First-principles data

crystal; case; method; remark; result
the gas-phase reaction SiCl3(acac) → SiCl2(acac) + Cl; acac: acetylacetonato; PBE0-D3(BJ); -; "reactant Si-Cl distance to the leaving group 2.116 Å; summed Wiberg-Mayer bond order to the departing ligand 0.76; relaxed stretching force constant of the bond being broken 197 N/m; Σq_Bader over the atoms of the leaving ligand, reactant state -0.76 e; non-ZPE-corrected dissociation energy to fragments in their unrelaxed geometries 446 kJ mol⁻¹"
zinc-blende Si₀.₅Ge₀.₅; N_Si center, an ordered alloy, net spin 1 μB at charge 0 and 0 μB at charge -1, in a metastable form at charge -1; DD-r2SCAN; "the same atoms are lower as another defect; such values missed their lab check"; "emission bandwidth at 0 K for electron capture by a center of charge 0 0.07 eV; emission linewidth at 0 K for hole capture by the -1 charge state 0.07 eV"
polar orthorhombic (Pca21) Hf₀.₅Zr₀.₅O₂ with La on 6.25% of the cation sites and compensating vacancies on 1.56% of the O sites; clamped to the polar phase's (111) plane at -3% biaxial strain, in its own lowest orientation, one quasi-random Hf15Zr15La2O63 cell; DFT-LDA; not checked against measurements; energy relative to the polar o-phase (Pca2_1) film -1.2 meV per formula unit
beta-Ga₂O₃ (C2/m) containing 1.6×10²¹ hafnium atoms per cubic centimeter in place of 4.17% of its gallium atoms; periodic array of neutral dopants, site beside 6 O, at the undoped r2SCAN lattice, site symmetry m, no spin-orbit coupling; r2SCAN meta-GGA; not checked against measurements; "rigid-band Fermi level above the CBM of the pristine host at the same electron density 1.358 eV; density of states at the Fermi energy for a rigid-band model of the pristine host with equal electron density 2.3e+21 per eV per cm³"
gas-phase reaction HfI4 + SiH(OSiH3)3 → HfHI3 + SiI(OSiH3)3; "second reactant: a molecular model of a hydride; surface modeled: silica"; transition-state theory with Eckart tunneling on PW6B95-D3(BJ)//ωB97X-D3(BJ); "not checked against measurements; another of the model's groups binds in the highest saddle, which may lie too low"; "log₁₀ of the rate coefficient in cm³ molecule⁻¹ s⁻¹ at 100 °C in the high-pressure limit -24.0; log₁₀ of the rate coefficient in cm³ molecule⁻¹ s⁻¹ at 200 °C in the high-pressure limit -21.4; log₁₀ of the rate coefficient in cm³ molecule⁻¹ s⁻¹ at 300 °C in the high-pressure limit -20.4; log₁₀ of the rate coefficient in cm³ molecule⁻¹ s⁻¹ at 400 °C in the high-pressure limit -19.7"
gas-phase dissociative ionization e⁻ + ZrMe3 → ZrMe2 + CH3⁺ + 2 e⁻; -; ωB97M-V//ωB97X-D3(BJ); "not checked against measurements; a ground state's spin is unsure"; thermodynamic threshold energy at 0 K 12.95 eV
self-trapped-hole peroxide state (q = +2) in a-In-Ga-Zn-O with In:Ga:Zn = 2:3:1; on atoms within a few Å of an O site at the top of the valence band, originally bonded to Ga at 1.80 Å, Ga at 1.90 Å, Ga at 2.01 Å, Fermi level at the conduction band minimum, against the perfect film; HISS; "a learned potential made the glass; not checked against measurements, and a related check on crystals missed; one site in one model"; E_f (q = +2) 4.93 eV
the (42-63) twin boundary in hcp Ru; -; r2SCAN meta-GGA; not checked against measurements; separation work 5.01 J m⁻²